{"formula": "bare TiN(100)", "case": "surface Ti atom (bonded to 5 N, and to O of the adsorbate; 0.1 Å below the adsorbate-free surface's top heavy atom; one of 2 alike) beside intact adsorbed hexafluoroacetylacetone (enol), coverage 0.86 per nm²", "xc": "r2SCAN+rVV10", "remark": "at best metastable, as a reacted form is lower", "minimum Ti–N bond length [angstrom]": 2.07, "longest Ti–N bond length [angstrom]": 2.13, "distance from surface Ti to the bonded O atom of the adsorbate [angstrom]": 2.21}